Relaxed structures from a DFT study of interstitial H in amorphous In-W-Zn oxide (In:W:Zn = 3:1:2)

They can include metastable forms and reference structures, such as a clean host or a free molecule. Learned potentials proposed many of the starting structures, and made any amorphous part.

A periodic cell (In30O95W10Zn20), relaxed in r2SCAN:
155
Lattice="12.5461 0 0 0 12.5461 0 0 0 12.5461" pbc="T T T"
O 11.317 1.461 0.147
O 6.71 3.61 0.243
O 4.522 0.605 0.345
O 8.751 5.697 0.267
O 12.333 4.328 0.365
O 9.564 8.74 0.476
O 7.424 10.938 0.541
O 1.602 1.685 0.651
Zn 6.759 5.566 0.679
O 11.468 10.697 0.713
W 5.53 2.066 0.762
In 1.832 8.748 0.921
O 7.189 8.303 1.123
O 1.597 10.994 1.073
O 4.918 6.176 1.173
O 4.862 10.411 1.211
O 9.529 0.001 1.312
O 9.382 2.78 1.364
O 1.08 6.725 1.382
O 4.372 3.239 1.503
In 5.026 8.252 1.67
W 10.423 1.372 1.987
Zn 9.238 4.581 2.043
In 8.965 7.348 1.953
In 6.187 11.802 2.129
O 12.207 0.217 2.212
O 12.54 8.96 2.217
W 1.08 2.121 2.324
O 6.168 1.42 2.38
W 12.306 10.874 2.445
Zn 4.346 4.892 2.507
O 7.657 5.78 2.536
In 3.105 10.985 2.496
O 11.908 2.661 2.625
O 1.827 3.689 2.599
O 3.087 8.844 2.642
O 10.541 6.191 2.706
Zn 12.258 7.18 2.928
O 4.484 12.059 3.409
O 1.941 1.052 3.457
O 5.588 7.717 3.614
O 10.015 1.191 3.742
O 1.205 10.924 3.687
O 11.054 10.885 3.684
O 8.898 8.546 3.76
O 3.297 5.792 3.899
O 7.056 11.019 3.858
O 9.107 4.061 4.092
O 5.628 4.154 4.08
Zn 1.604 4.877 4.194
Zn 6.54 9.218 4.246
Zn 5.682 2.165 4.33
In 7.378 5.261 4.508
O 0.037 5.999 4.478
In 3.609 7.858 4.511
In 10.541 5.54 4.78
O 7.361 1.496 4.992
Zn 4.579 5.227 5.309
O 1.748 8.311 5.306
In 9.127 2.465 5.449
O 1.495 3.235 5.435
O 4.649 9.582 5.38
In 4.615 11.681 5.418
O 4.273 1.28 5.462
O 10.967 7.961 5.507
W 9.277 8.613 5.523
In 7.863 12.08 5.461
In 2.058 1.089 5.59
O 8.802 6.508 5.582
In 11.089 11.982 5.574
O 12.483 0.978 5.741
O 9.351 10.438 5.758
In 1.349 10.171 5.874
O 7.384 8.626 5.994
Zn 12.198 2.819 6.115
Zn 0.581 7.062 6.15
O 10.67 3.962 6.287
O 2.686 11.689 6.322
O 9.541 0.563 6.409
O 1.904 5.556 6.355
O 4.483 6.891 6.383
O 7.19 4.666 6.646
O 4.05 3.94 6.652
O 12.083 10.567 6.655
O 6.232 11.644 6.732
W 2.316 4.015 7.137
In 5.581 8.747 7.079
Zn 4.513 1.654 7.364
O 6.291 2.281 7.547
Zn 8.006 6.632 7.504
O 2.55 2.056 7.559
O 9.443 8.148 7.654
O 8.903 2.692 7.884
O 0.352 3.513 7.913
O 0.452 7.053 8.085
W 7.032 3.708 8.256
In 4.348 6.168 8.349
O 4.654 10.179 8.33
In 10.2 4.2 8.447
O 6.27 7.261 8.375
Zn 11.166 7.535 8.386
O 1.514 9.747 8.447
O 1.005 12.444 8.474
In 9.305 0.732 8.6
O 4.497 0.207 8.706
O 7.201 10.011 8.738
In 2.844 11.355 8.661
O 10.178 11.425 8.668
W 6.098 11.46 8.744
O 7.352 0.191 8.778
O 2.584 4.685 8.827
In 12.202 10.865 8.813
O 5.508 4.534 8.863
O 8.4 5.279 8.893
In 1.109 1.792 9.128
Zn 0.473 5.101 9.215
In 9.217 9.603 9.226
O 11.057 5.808 9.373
In 1.54 8.084 9.681
O 3.476 7.261 9.839
O 11.25 9.043 9.773
O 7.323 3.104 10.016
Zn 6.706 7.412 10.226
O 0.673 3.266 10.544
O 5.848 11.636 10.612
O 2.382 1.146 10.718
O 0.965 6.242 10.706
O 8.561 7.964 10.694
Zn 4.315 0.581 10.811
O 9.238 0.836 10.761
O 10.038 3.747 10.786
O 3.16 11.129 10.83
O 12.296 11.702 10.83
Zn 5.788 4.053 10.908
In 9.598 5.962 10.964
O 5.9 5.965 11.233
O 9.028 10.587 11.204
O 6.328 9.095 11.333
O 4.56 2.654 11.375
Zn 7.599 12.254 11.355
Zn 11.627 2.976 11.616
O 0.9 8.814 11.614
In 2.505 3.026 11.745
In 8.486 2.673 11.779
In 3.918 6.416 11.79
Zn 4.554 10.138 11.758
In 1.54 12.052 11.799
In 11.392 8.981 11.924
In 10.58 12.17 11.892
O 11.433 6.778 12.189
W 7.878 9.373 12.287
O 7.038 1.226 12.363
O 2.414 5.021 12.35
W 0.493 5.857 12.442
O 3.683 8.377 12.473

A periodic cell (HIn30O95W10Zn20, charge +1), relaxed in r2SCAN:
156
Lattice="12.5461 0 0 0 12.5461 0 0 0 12.5461" pbc="T T T"
O 11.233 1.488 0.147
O 6.643 3.582 0.234
O 4.292 0.621 0.358
O 12.421 4.258 0.385
O 9.589 8.568 0.544
O 1.564 1.824 0.551
O 7.51 10.899 0.556
O 11.445 10.604 0.703
W 5.371 2.018 0.753
Zn 6.468 5.43 0.821
In 1.867 8.73 0.896
O 1.605 10.981 1.027
O 4.74 6.209 1.245
O 7.215 8.263 1.174
O 4.942 10.444 1.189
O 1.069 6.706 1.345
O 9.514 12.494 1.382
O 9.344 2.693 1.538
O 4.321 3.247 1.532
In 5.053 8.277 1.678
W 10.467 1.3 1.979
O 12.186 0.139 2.133
W 1.17 2.34 2.232
Zn 9.429 4.46 2.191
O 7.844 5.669 2.194
In 8.981 7.441 2.166
O 0.061 8.925 2.226
In 6.254 11.801 2.192
O 6.058 1.395 2.372
W 12.339 10.836 2.387
In 3.146 11.012 2.409
O 1.886 3.924 2.54
Zn 4.039 4.88 2.48
O 11.981 2.648 2.634
O 3.155 8.849 2.634
O 10.557 6.136 2.689
Zn 12.32 7.142 2.912
O 2.008 1.196 3.298
O 4.502 12.01 3.419
O 5.719 7.644 3.615
O 1.271 10.961 3.637
O 11.112 10.801 3.667
O 10.19 1.102 3.806
O 8.904 8.634 3.838
O 7.077 11.009 3.927
O 5.671 4.189 4.04
O 3.307 5.816 3.987
O 9.045 4.084 4.121
Zn 5.732 2.188 4.299
Zn 1.612 4.928 4.308
Zn 6.552 9.206 4.312
In 7.353 5.344 4.393
O 0.025 6.067 4.532
In 3.689 7.843 4.527
In 10.571 5.491 4.8
O 7.404 1.442 4.897
O 1.61 3.235 5.347
O 1.803 8.323 5.297
In 11.116 12.151 5.332
O 4.347 1.278 5.436
In 9.125 2.428 5.427
Zn 4.625 5.177 5.354
O 4.708 9.551 5.391
In 4.688 11.665 5.414
In 2.191 1.129 5.454
O 8.845 6.512 5.46
In 7.909 12.08 5.535
W 9.249 8.623 5.629
O 0.102 0.913 5.661
O 11.006 8.147 5.677
In 1.487 10.237 5.704
O 9.359 10.422 5.849
Zn 12.336 2.762 5.942
O 10.771 3.816 6.115
O 7.378 8.59 6.081
Zn 0.711 7.069 6.21
H 11.628 9.715 6.196
O 2.751 11.716 6.293
O 9.61 0.533 6.419
O 1.943 5.512 6.413
O 4.512 6.886 6.41
O 12.1 10.546 6.442
O 4.08 3.9 6.688
O 7.084 4.812 6.67
O 6.266 11.638 6.746
W 2.332 3.952 7.213
In 5.56 8.73 7.169
Zn 4.47 1.689 7.364
O 2.48 2.013 7.522
O 6.253 2.314 7.481
Zn 7.958 6.531 7.515
O 8.783 2.73 7.643
O 9.407 8.022 7.693
O 0.418 3.574 7.779
O 0.485 7.051 8.107
W 7.109 3.666 8.198
In 10.446 3.871 8.26
In 4.393 6.082 8.347
O 4.674 10.227 8.339
O 6.282 7.237 8.443
Zn 11.175 7.398 8.374
O 0.956 12.371 8.383
O 1.504 9.751 8.467
In 2.837 11.401 8.63
O 4.549 0.233 8.701
O 7.485 0.159 8.732
In 9.502 0.744 8.664
O 10.211 11.317 8.704
W 6.165 11.502 8.744
O 8.56 5.155 8.831
O 7.218 10.004 8.778
O 2.664 4.604 8.902
In 12.221 10.819 8.911
In 0.691 1.734 9.047
O 5.602 4.535 8.95
O 11.07 2.037 9.127
Zn 0.539 5.068 9.231
O 11.132 5.562 9.231
In 9.226 9.528 9.226
In 1.569 8.077 9.682
O 3.511 7.234 9.816
O 11.255 8.916 9.751
O 7.398 3.031 9.969
Zn 6.674 7.348 10.29
O 0.57 3.356 10.474
O 2.241 1.189 10.552
In 9.591 5.87 10.648
O 5.864 11.633 10.616
Zn 4.22 0.63 10.721
O 0.976 6.256 10.7
O 8.585 7.73 10.741
O 3.183 11.221 10.817
O 9.104 0.682 10.921
Zn 5.818 3.997 10.871
O 12.318 11.731 10.868
O 6.423 9.072 11.341
O 9.2 10.337 11.269
O 4.519 2.624 11.35
O 5.942 5.929 11.395
Zn 7.518 12.21 11.447
Zn 11.516 3.012 11.538
In 2.431 3.081 11.495
O 9.807 4.026 11.55
O 0.874 8.767 11.624
Zn 4.581 10.202 11.735
In 3.902 6.436 11.771
In 1.569 12.152 11.802
In 8.378 2.562 11.86
In 11.353 8.864 11.908
In 10.584 12.115 11.914
O 11.363 6.631 12.125
O 2.428 5.014 12.301
W 7.934 9.318 12.332
O 6.89 1.168 12.439
W 0.482 5.815 12.417
O 3.733 8.429 12.437

A periodic cell (HIn30O95W10Zn20, charge +1), relaxed in HSE06:
156
Lattice="12.5461 0 0 0 12.5461 0 0 0 12.5461" pbc="T T T"
O 11.22 1.498 0.159
O 6.632 3.592 0.266
O 12.446 4.361 0.33
O 4.264 0.67 0.381
O 7.536 10.891 0.53
O 1.536 1.808 0.564
O 9.588 8.538 0.575
O 11.448 10.611 0.725
W 5.344 2.05 0.78
In 1.857 8.745 0.913
Zn 6.381 5.38 0.964
O 1.604 10.99 0.991
O 4.708 6.292 1.195
O 7.224 8.276 1.173
O 4.959 10.485 1.16
O 1.047 6.726 1.372
O 9.545 12.479 1.392
O 4.316 3.294 1.527
O 9.315 2.666 1.556
In 5.038 8.333 1.632
W 10.451 1.303 1.997
Zn 3.444 5.023 1.974
O 12.238 0.188 2.125
W 1.098 2.244 2.24
Zn 9.398 4.446 2.211
In 8.954 7.422 2.193
In 6.266 11.804 2.202
O 7.828 5.664 2.272
O 0.077 8.972 2.285
O 6.042 1.385 2.365
W 12.345 10.86 2.371
In 3.161 11.054 2.351
O 1.782 3.845 2.523
O 11.926 2.655 2.62
O 3.141 8.903 2.599
O 10.545 6.129 2.694
Zn 12.287 7.153 2.917
O 1.996 1.176 3.318
O 4.524 11.947 3.435
O 5.657 7.748 3.548
O 1.295 11.007 3.587
O 11.143 10.858 3.656
O 10.201 1.08 3.804
O 3.227 5.832 3.81
O 8.974 8.617 3.855
O 7.131 11.008 3.896
O 9.114 4.035 4.149
O 5.809 4.13 4.149
Zn 5.766 2.173 4.336
Zn 1.585 4.924 4.318
Zn 6.543 9.231 4.316
In 7.433 5.261 4.498
O 0.008 6.084 4.548
In 3.688 7.841 4.468
In 10.599 5.45 4.802
O 7.441 1.411 4.915
Zn 4.531 5.147 5.121
O 1.613 3.226 5.348
O 1.843 8.338 5.317
O 4.348 1.242 5.439
O 4.702 9.548 5.394
In 4.671 11.645 5.434
In 11.135 12.154 5.355
In 2.201 1.126 5.468
In 9.138 2.399 5.472
O 8.906 6.5 5.461
In 7.919 12.052 5.53
W 9.268 8.611 5.639
In 1.484 10.259 5.58
O 0.119 0.906 5.675
O 11.023 8.19 5.742
O 9.356 10.402 5.86
Zn 12.353 2.751 6.002
O 7.391 8.568 6.059
O 10.774 3.798 6.159
Zn 0.738 7.087 6.225
H 11.657 9.72 6.204
O 4.532 6.851 6.323
O 2.729 11.694 6.291
O 9.623 0.507 6.425
O 1.932 5.501 6.396
O 12.144 10.55 6.421
O 4.091 3.948 6.612
O 7.197 4.799 6.724
O 6.273 11.63 6.737
In 5.556 8.704 7.124
W 2.378 3.95 7.176
Zn 4.494 1.648 7.361
O 2.519 2.025 7.505
O 6.246 2.345 7.498
Zn 7.978 6.536 7.561
O 8.784 2.697 7.686
O 9.397 8.018 7.713
O 0.46 3.554 7.788
O 0.485 7.029 8.13
W 7.114 3.668 8.23
In 10.43 3.85 8.287
In 4.412 6.07 8.261
O 4.702 10.212 8.316
O 6.27 7.245 8.423
Zn 11.172 7.387 8.397
O 0.992 12.38 8.457
O 1.497 9.752 8.616
In 2.854 11.365 8.637
O 7.486 0.14 8.722
O 4.556 0.208 8.704
In 9.506 0.734 8.678
O 10.24 11.322 8.723
W 6.181 11.481 8.735
O 2.699 4.592 8.849
O 7.249 10.014 8.783
O 5.618 4.553 8.933
O 8.562 5.14 8.88
In 12.242 10.837 8.942
In 0.724 1.757 9.058
O 11.089 2.019 9.111
Zn 0.528 5.037 9.199
O 11.121 5.539 9.246
In 9.248 9.539 9.227
O 3.507 7.205 9.748
In 1.565 8.022 9.693
O 11.262 8.919 9.749
O 7.388 3.04 9.992
Zn 6.69 7.331 10.279
O 0.58 3.348 10.491
O 2.241 1.248 10.587
O 5.873 11.609 10.592
Zn 4.206 0.689 10.701
In 9.573 5.845 10.663
O 1.069 6.142 10.713
O 8.596 7.706 10.758
O 3.183 11.273 10.814
O 9.093 0.67 10.935
Zn 5.811 4.022 10.889
O 12.32 11.666 10.928
O 6.466 9.066 11.338
O 9.277 10.277 11.295
O 4.497 2.664 11.368
O 5.931 5.935 11.384
In 2.416 3.141 11.547
Zn 7.488 12.228 11.467
Zn 11.519 3.035 11.564
O 9.789 4.014 11.575
In 3.928 6.5 11.707
O 0.792 8.5 11.708
Zn 4.584 10.246 11.715
In 1.574 12.196 11.784
In 8.351 2.564 11.872
In 11.289 8.915 11.89
In 10.585 12.14 11.926
O 11.312 6.648 12.075
W 7.952 9.301 12.338
O 6.846 1.199 12.418
O 2.529 5.058 12.45
W 0.424 5.938 12.394
O 3.699 8.484 12.391

A periodic cell (HIn30O95W10Zn20, charge +1), relaxed in r2SCAN:
156
Lattice="12.5461 0 0 0 12.5461 0 0 0 12.5461" pbc="T T T"
O 11.143 1.596 0.213
O 6.64 3.627 0.318
O 1.599 1.717 0.413
O 12.47 4.45 0.403
O 4.279 0.688 0.451
O 9.614 8.61 0.612
O 11.59 10.691 0.551
O 7.537 10.933 0.586
W 5.356 2.103 0.845
In 1.908 8.747 0.903
Zn 6.413 5.454 0.965
O 1.659 10.957 0.993
O 4.695 6.308 1.202
O 7.241 8.28 1.173
O 4.975 10.495 1.181
O 1.126 6.743 1.407
O 9.595 12.451 1.425
O 4.312 3.344 1.578
In 5.086 8.345 1.633
O 9.24 2.669 1.659
Zn 3.411 5.051 1.976
O 12.299 0.205 2.066
W 10.425 1.325 2.055
W 1.105 2.151 2.133
In 8.973 7.451 2.209
O 0.016 8.969 2.2
In 6.279 11.85 2.206
Zn 9.41 4.476 2.26
O 7.83 5.686 2.286
O 6.089 1.444 2.419
W 12.363 10.868 2.366
In 3.179 11.046 2.389
O 1.784 3.761 2.465
O 11.957 2.623 2.601
O 3.177 8.886 2.596
O 10.561 6.177 2.74
Zn 12.357 7.15 2.948
O 2.008 1.145 3.272
O 4.514 12.048 3.407
O 5.703 7.695 3.56
O 11.125 10.897 3.612
O 1.271 10.969 3.589
O 3.187 5.771 3.849
O 10.2 1.101 3.865
O 8.804 8.664 3.864
O 7.058 11.05 3.957
O 5.756 4.116 4.184
O 9.102 4.126 4.201
Zn 5.785 2.175 4.347
Zn 1.581 4.777 4.312
Zn 6.586 9.211 4.288
In 7.351 5.318 4.487
O 0.096 6.006 4.525
In 3.701 7.816 4.451
In 10.583 5.616 4.88
O 7.453 1.436 4.951
Zn 4.455 5.073 5.18
O 1.832 8.309 5.239
O 4.37 1.249 5.418
In 9.192 2.429 5.435
O 4.715 9.55 5.352
In 4.704 11.637 5.392
In 2.193 1.088 5.482
O 1.696 3.226 5.478
O 8.742 6.522 5.545
O 10.896 7.886 5.498
In 11.17 12.046 5.51
O 0.098 0.95 5.577
W 9.26 8.647 5.64
In 7.948 12.078 5.559
In 1.393 10.205 5.671
O 9.441 10.451 5.832
Zn 12.367 2.759 6.047
O 7.396 8.679 6.108
O 10.841 3.895 6.17
Zn 0.798 7.012 6.174
O 4.534 6.885 6.281
O 2.756 11.655 6.272
O 9.639 0.547 6.485
O 12.163 10.562 6.561
O 7.04 4.859 6.787
O 1.848 5.438 6.757
O 6.277 11.629 6.77
O 4.1 4.138 6.853
In 5.522 8.721 7.11
Zn 4.574 1.573 7.321
W 2.355 3.839 7.411
O 2.662 1.946 7.508
Zn 7.97 6.591 7.517
O 6.227 2.359 7.552
O 8.741 2.787 7.603
O 9.453 8.117 7.698
O 0.439 3.347 7.927
O 0.437 7.273 8.018
In 10.345 3.973 8.243
In 4.483 6.014 8.178
W 7.098 3.703 8.253
O 1.001 12.459 8.345
O 6.285 7.276 8.419
Zn 11.176 7.468 8.374
O 4.699 10.207 8.368
In 2.863 11.432 8.643
O 4.569 0.218 8.746
In 9.409 0.806 8.697
In 12.264 10.83 8.721
O 7.429 0.209 8.766
O 1.579 9.808 8.76
O 7.281 10.042 8.84
O 10.26 11.43 8.828
W 6.177 11.479 8.752
O 8.571 5.228 8.871
O 5.63 4.574 9.077
O 10.846 2.182 9.248
O 2.653 4.227 9.183
H 2.745 1.525 9.344
In 0.299 1.552 9.341
O 11.147 5.604 9.254
In 9.294 9.601 9.268
Zn 0.399 4.779 9.356
In 1.571 7.959 9.64
O 3.505 7.083 9.682
O 11.316 9.013 9.791
O 7.47 3.077 10.022
O 2.423 1.417 10.265
Zn 6.731 7.391 10.265
O 1.014 6.07 10.64
O 0.468 3.225 10.656
In 9.579 5.909 10.692
O 8.641 7.8 10.743
O 5.872 11.635 10.656
O 12.425 12.304 10.784
Zn 4.417 0.646 10.86
O 3.206 11.442 10.894
O 9.074 0.705 10.976
Zn 5.888 4.055 10.967
In 2.507 3.312 11.323
O 9.27 10.367 11.324
O 4.55 2.674 11.411
O 6.052 6.002 11.447
O 6.479 9.105 11.35
Zn 7.512 12.236 11.511
In 4.008 6.539 11.676
O 0.841 8.351 11.722
Zn 4.601 10.29 11.739
Zn 11.428 3.187 11.756
O 9.725 4.163 11.783
In 8.374 2.58 11.933
In 11.329 8.905 11.927
In 10.641 12.219 11.899
In 1.617 12.299 11.906
O 11.311 6.684 12.099
O 3.752 8.529 12.341
O 2.552 5.127 12.419
W 0.468 6.009 12.393
W 7.974 9.354 12.355
O 6.84 1.212 12.451

A periodic cell (HIn30O95W10Zn20, charge +1), relaxed in HSE06:
156
Lattice="12.5461 0 0 0 12.5461 0 0 0 12.5461" pbc="T T T"
O 11.165 1.579 0.227
O 6.662 3.63 0.301
O 4.314 0.709 0.444
O 1.62 1.688 0.435
O 12.469 4.493 0.383
O 11.588 10.679 0.542
O 9.599 8.604 0.61
O 7.532 10.924 0.611
W 5.384 2.109 0.83
In 1.901 8.741 0.904
Zn 6.407 5.452 0.961
O 1.659 10.945 0.993
O 4.68 6.304 1.198
O 7.231 8.272 1.165
O 4.97 10.491 1.192
O 1.111 6.748 1.386
O 9.606 12.461 1.44
O 9.279 2.67 1.648
O 4.358 3.346 1.579
In 5.073 8.341 1.625
Zn 3.462 5.04 2.037
O 12.306 0.189 2.06
W 10.441 1.325 2.053
W 1.127 2.139 2.139
In 8.953 7.453 2.212
O 0.007 8.975 2.196
In 6.258 11.838 2.227
Zn 9.39 4.473 2.273
O 7.818 5.69 2.303
O 6.102 1.424 2.393
W 12.364 10.862 2.36
In 3.177 11.016 2.392
O 1.809 3.742 2.455
O 11.986 2.612 2.582
O 3.165 8.877 2.586
O 10.536 6.184 2.748
Zn 12.333 7.13 2.919
O 1.997 1.15 3.299
O 4.499 12.014 3.419
O 5.667 7.731 3.544
O 11.147 10.904 3.611
O 1.269 10.957 3.57
O 10.223 1.125 3.856
O 3.186 5.774 3.883
O 8.789 8.647 3.87
O 7.066 11.05 3.95
O 5.767 4.123 4.217
O 9.112 4.112 4.21
Zn 5.792 2.169 4.345
Zn 1.573 4.772 4.311
Zn 6.587 9.211 4.301
In 7.378 5.287 4.505
O 0.086 6.004 4.518
In 3.71 7.831 4.456
O 7.464 1.426 4.941
In 10.585 5.606 4.878
Zn 4.469 5.093 5.204
O 1.862 8.331 5.245
O 4.364 1.238 5.415
In 9.195 2.409 5.426
O 4.725 9.558 5.365
In 4.687 11.634 5.407
In 2.193 1.099 5.506
O 1.698 3.242 5.502
O 8.757 6.508 5.537
O 10.88 7.894 5.492
In 11.181 12.045 5.519
In 7.938 12.069 5.548
O 0.105 0.941 5.591
W 9.254 8.638 5.636
In 1.391 10.218 5.636
O 9.434 10.432 5.814
Zn 12.375 2.751 6.072
O 7.396 8.652 6.11
O 10.842 3.886 6.165
Zn 0.806 7.026 6.154
O 4.527 6.912 6.301
O 2.742 11.653 6.269
O 9.632 0.523 6.465
O 12.188 10.575 6.558
O 7.041 4.878 6.789
O 6.274 11.644 6.766
O 4.059 4.196 6.879
O 1.754 5.428 6.852
In 5.528 8.731 7.111
Zn 4.577 1.556 7.319
W 2.34 3.844 7.438
O 2.673 1.958 7.51
O 6.203 2.403 7.544
Zn 7.969 6.606 7.523
O 8.72 2.788 7.572
O 9.446 8.129 7.692
O 0.449 3.297 7.95
O 0.425 7.469 7.955
W 7.101 3.717 8.239
In 10.323 3.953 8.221
In 4.501 6.039 8.188
O 6.282 7.299 8.429
Zn 11.175 7.478 8.369
O 4.713 10.22 8.36
O 1.006 12.445 8.373
O 4.573 0.209 8.746
In 9.415 0.768 8.68
In 12.275 10.808 8.716
In 2.867 11.441 8.672
O 7.431 0.209 8.752
O 7.294 10.067 8.833
O 10.276 11.407 8.815
W 6.184 11.483 8.75
O 8.58 5.217 8.858
O 1.587 9.851 8.921
O 5.65 4.599 9.065
O 10.843 2.15 9.171
O 2.643 4.192 9.201
O 11.15 5.592 9.189
H 2.728 1.555 9.328
In 9.294 9.595 9.278
In 0.285 1.525 9.36
Zn 0.364 4.706 9.387
In 1.567 7.942 9.618
O 3.487 7.065 9.682
O 11.294 9.016 9.822
O 7.465 3.083 9.994
O 2.437 1.429 10.255
Zn 6.746 7.378 10.279
O 0.965 6.077 10.587
O 5.888 11.635 10.639
O 0.458 3.183 10.682
In 9.614 5.907 10.661
O 8.653 7.771 10.735
O 12.426 12.321 10.809
Zn 4.413 0.665 10.853
O 3.216 11.476 10.922
O 9.097 0.699 10.975
Zn 5.887 4.06 10.952
In 2.506 3.314 11.31
O 9.232 10.369 11.323
O 4.544 2.698 11.426
O 6.015 6.005 11.445
O 6.504 9.11 11.353
Zn 7.525 12.234 11.516
O 9.728 4.145 11.718
In 3.993 6.548 11.677
O 0.838 8.295 11.742
Zn 11.433 3.187 11.807
Zn 4.591 10.305 11.754
In 8.375 2.585 11.883
In 11.326 8.886 11.938
In 10.651 12.222 11.914
In 1.609 12.29 11.915
O 11.31 6.679 12.073
O 3.748 8.529 12.348
O 6.848 1.237 12.412
O 2.517 5.152 12.354
W 0.482 6.031 12.359
W 7.969 9.364 12.369

A periodic cell (HIn30O95W10Zn20, charge +1), relaxed in r2SCAN:
156
Lattice="12.5461 0 0 0 12.5461 0 0 0 12.5461" pbc="T T T"
O 11.263 1.48 0.106
O 6.638 3.601 0.296
O 4.281 0.639 0.449
O 12.408 4.35 0.37
O 9.62 8.57 0.543
O 7.565 10.924 0.474
O 1.535 1.887 0.622
W 5.36 2.056 0.829
Zn 6.425 5.41 0.947
O 11.382 10.655 0.87
In 1.861 8.757 1.018
O 1.583 11.012 0.974
O 4.998 10.501 1.128
O 7.244 8.32 1.178
O 4.751 6.303 1.253
O 9.519 0.002 1.406
O 1.019 6.742 1.446
O 9.377 2.77 1.462
O 4.308 3.302 1.558
In 5.06 8.361 1.679
W 10.457 1.366 2.03
Zn 3.48 5.035 2.025
O 12.223 0.274 2.185
O 7.852 5.696 2.245
In 8.983 7.464 2.177
In 6.348 11.829 2.168
W 1.1 2.297 2.293
Zn 9.445 4.482 2.264
In 3.216 11.191 2.256
O 6.063 1.422 2.424
O 0.119 9.027 2.412
W 12.345 10.938 2.451
O 11.918 2.738 2.646
O 1.808 3.904 2.568
O 10.553 6.175 2.738
O 3.187 8.979 2.665
Zn 12.272 7.204 2.97
O 2.027 1.203 3.352
O 4.613 11.937 3.429
O 5.724 7.726 3.595
O 1.385 11.125 3.558
O 10.07 1.26 3.779
O 3.236 5.873 3.842
O 11.229 10.952 3.82
O 9.024 8.642 3.865
O 7.241 11.008 3.853
O 5.75 4.134 4.132
O 9.083 4.122 4.174
Zn 1.583 4.943 4.306
Zn 6.566 9.272 4.301
Zn 5.731 2.186 4.363
In 7.351 5.331 4.437
O 0.037 6.087 4.548
In 3.702 7.877 4.516
In 10.561 5.58 4.89
O 7.402 1.452 4.96
Zn 4.517 5.147 5.165
O 1.544 3.239 5.363
O 4.768 9.57 5.395
In 4.646 11.668 5.445
In 2.148 1.131 5.499
O 4.307 1.261 5.453
In 9.119 2.458 5.472
O 8.746 6.522 5.512
O 1.924 8.402 5.522
In 1.373 10.319 5.479
In 7.945 12.08 5.504
O 10.969 7.862 5.704
W 9.296 8.61 5.658
O 0.058 0.895 5.772
In 11.156 11.938 5.773
O 9.459 10.411 5.903
Zn 12.271 2.75 5.989
O 7.428 8.681 6.059
O 10.75 3.864 6.192
Zn 0.675 7.112 6.192
O 4.557 6.844 6.339
O 2.702 11.691 6.327
O 9.597 0.552 6.442
O 1.937 5.557 6.382
O 4.047 3.898 6.62
O 7.13 4.762 6.741
O 12.286 10.482 6.69
O 6.285 11.66 6.732
In 5.596 8.721 7.141
W 2.312 3.995 7.17
Zn 4.449 1.725 7.366
O 6.236 2.305 7.529
Zn 7.986 6.503 7.527
O 2.459 2.016 7.558
O 8.786 2.709 7.73
O 9.407 8.029 7.716
O 0.433 3.595 7.794
H 1.556 9.116 7.79
O 0.565 7.139 8.14
W 7.094 3.652 8.249
In 10.43 3.876 8.337
In 4.415 6.071 8.284
Zn 11.215 7.416 8.322
O 4.693 10.229 8.306
O 6.299 7.237 8.421
O 1.647 9.624 8.615
In 2.913 11.424 8.585
O 4.56 0.262 8.701
In 9.489 0.787 8.706
O 10.182 11.353 8.654
W 6.173 11.526 8.719
O 1.014 12.293 8.738
O 7.477 0.185 8.75
O 2.667 4.648 8.849
O 7.224 10.032 8.796
In 12.171 10.768 8.846
O 8.575 5.167 8.881
O 5.587 4.538 8.982
In 0.774 1.765 9.061
O 11.139 2.013 9.12
O 11.17 5.603 9.218
In 9.231 9.544 9.207
Zn 0.532 5.01 9.258
O 11.289 8.912 9.693
O 3.561 7.207 9.818
In 1.593 7.925 9.863
O 7.378 3.041 10.034
Zn 6.682 7.335 10.279
O 0.631 3.344 10.505
In 9.611 5.909 10.649
O 5.824 11.661 10.604
O 2.251 1.195 10.678
O 8.585 7.768 10.74
Zn 4.219 0.651 10.776
O 1.066 6.088 10.779
O 3.161 11.146 10.758
O 9.073 0.694 10.927
Zn 5.815 4.016 10.923
O 12.199 11.291 10.995
O 6.436 9.074 11.331
O 9.321 10.3 11.274
O 4.513 2.637 11.398
O 9.845 4.007 11.426
O 5.987 5.939 11.425
Zn 7.456 12.269 11.439
Zn 11.545 3.011 11.54
In 2.439 3.128 11.621
In 1.497 12.037 11.647
Zn 4.605 10.197 11.689
In 3.962 6.479 11.781
O 0.807 8.506 11.773
In 11.332 9.09 11.85
In 8.386 2.598 11.909
In 10.54 12.159 11.965
O 11.299 6.679 12.089
W 7.968 9.305 12.305
O 3.683 8.475 12.443
O 6.88 1.195 12.49
O 2.544 5.058 12.534
W 0.383 5.944 12.468
